{"formula": "Mg₆ZnO₇", "sg": "R-3m", "xc": "DFT (PBEsol)", "formation energy [eV atom⁻¹]": -2.62}
{"formula": "RbCa₂O₆At", "sg": "R-3", "xc": "DFT (PBEsol)", "formation energy [eV atom⁻¹]": -1.70}
{"formula": "MnPt₅", "sg": "Cmmm", "xc": "DFT (PBEsol)", "formation energy [eV atom⁻¹]": -0.21}
{"formula": "CsNaLiAs", "sg": "R3m", "xc": "hybrid DFT (HSE06)", "formation energy [eV atom⁻¹]": -0.50}
{"formula": "Ca₃Nb₂O₈", "sg": "R-3m", "xc": "MACE-MPA-0 (machine-learned potential)", "formation energy [eV atom⁻¹]": -2.97}
{"formula": "Zr₄RuAlN₂", "sg": "P-6m2", "xc": "TM", "remark": "doubtful: it includes the strain energy of another functional's geometry", "formation energy [eV atom⁻¹]": -1.08}
{"formula": "V3Al", "sg": "Pm-3n", "xc": "RPA@r²SCAN", "remark": "doubtful: it includes the strain energy of another functional's geometry", "formation energy [eV atom⁻¹]": -0.14}
{"formula": "kesterite Cu₂CdGeS₄", "sg": "I-4", "xc": "PBEsol+D3", "formation energy [eV atom⁻¹]": -0.51}
{"formula": "Mg₂ZnCu₃", "sg": "R-3m", "xc": "DFT (r2SCAN)", "formation energy [eV atom⁻¹]": -0.17}
{"formula": "KHfO₃", "sg": "C2/m", "xc": "DFT (r2SCAN)", "formation energy [eV atom⁻¹]": -2.76}
{"formula": "CsRbI₂", "sg": "P4/mmm", "xc": "r²SCAN+D4", "remark": "doubtful: it includes the strain energy of another functional's geometry", "formation energy [eV atom⁻¹]": -1.91}
{"formula": "Na₃H₂F", "sg": "Immm", "xc": "hybrid DFT (HSE06)", "formation energy [eV atom⁻¹]": -1.08}